Simulation summary

triclinic SrCaPd2CuGe3 in P1, +2% axial strain in the [001] direction | DFT (PBEsol) | D(E) averaged from about 0.4 eV below to about 0.4 eV above EF: 0.574 states/eV per atom | E(ε) − E(0): 1.189 meV per atom | axial stress under uniaxial loading (tensile positive): 1.128 GPa
monoclinic ZrMo2SnTe8 in P2/m, at a pressure of 4 GPa | DFT (r2SCAN) | D(E) averaged from about 0.4 eV below to about 0.4 eV above EF: 0.569 states/eV per atom
orthorhombic Fe5Ge2 in Ibam, under biaxial strain of +2% in the (001) plane, other dimensions fixed | DFT (PBEsol) | D(E) averaged from about 0.4 eV below to about 0.4 eV above EF: 0.863 states/eV per atom | spin polarisation in the vicinity of the Fermi level: -22.54 % | largest local spin magnetic moment μ_spin: 2.419 Bohr magnetons | E(ε) − E(0): 10.47 meV per atom | average in-plane normal stress (+ tensile, − compressive): 6.523 GPa
orthorhombic HfCoSi in Pnma, +2.4% biaxial strain parallel to (001) | DFT (PBEsol) | D(E) averaged from about 0.4 eV below to about 0.4 eV above EF: 0.696 states/eV per atom | E(ε) − E(0): 14.17 meV per atom | average in-plane normal stress (+ tensile, − compressive): 6.522 GPa
trigonal Zr3TaC2 in P-3m1 | DFT-LDA | D(E) averaged from about 0.4 eV below to about 0.4 eV above EF: 0.798 states/eV per atom
hexagonal YRu3AlSn in P63/mmc | DFT (r2SCAN) | D(E) averaged from about 0.4 eV below to about 0.4 eV above EF: 1.045 states/eV per atom
hexagonal MnGa2Al6 in P-6 | DFT (PBEsol) | D(E) averaged from about 0.4 eV below to about 0.4 eV above EF: 0.400 states/eV per atom | energy per atom referenced to the P-62m-ordered phase with 0% unlike pairs: 64.84 meV per atom
CdPd5Zn2 in I4/mmm | DFT-LDA | D(E) averaged from about 0.4 eV below to about 0.4 eV above EF: 0.356 states/eV per atom
rhombohedral PtTi in R-3m | LDA (VWN) | D(E) averaged from about 0.4 eV below to about 0.4 eV above EF: 1.247 states/eV per atom
TiMo2TaS8 in P-6m2 | TPSS | D(E) averaged from about 0.4 eV below to about 0.4 eV above EF: 0.306 states/eV per atom
orthorhombic Zr2MnIr2CuAl2 in Fmm2 | DFT (r2SCAN) | D(E) averaged from about 0.4 eV below to about 0.4 eV above EF: 0.419 states/eV per atom
Mg2Hg2S3Se in C2/m | DFT (r2SCAN) | D(E) averaged from about 0.4 eV below to about 0.4 eV above EF: 0.153 states/eV per atom